Calculated properties

Formula, Symmetry, Method, Magnetic moment [Bohr magnetons per atom]
AgTaF6, P42/mcm, DFT-r2SCAN, 0.00
CuTaO2I2, Cmcm, r2SCAN+rVV10, 0.00